Simulation summary

Formula	Symmetry	System	Functional	Result
hexagonal LiAuSb	P6$_{3}$/mmc, #194	-	PBEsol	elastic shear modulus 15 GPa; elastic modulus 41 GPa
monoclinic Na$_{2}$CuAuO$_{4}$	P2/m, #10	temperature: 300	Boltzmann equation in PET-MAD, on a structure that the potential relaxed and DFT didn't	κ$_{C}$/(κ$_{P}$ + κ$_{C}$) at 300 K (phonon BTE, ML potential) 3.30 %; relative weight of the four-phonon channel in the scattering of phonons that carry heat, from MLIP-based Boltzmann transport at 300 K 10.0 %; cutoff MFP giving half of the total lattice thermal conductivity at 300 K by the BTE with a machine-learned force field 14.8 nm; phonon thermal conductivity along a at 300 K from the BTE with MLIP force constants 2.45 W/mK; κ$_{lat}$ along the b axis at 300 K from the phonon Boltzmann equation with a machine-learned potential 24.20 W/mK; MLIP-based BTE lattice thermal conductivity along c at 300 K 4.05 W/mK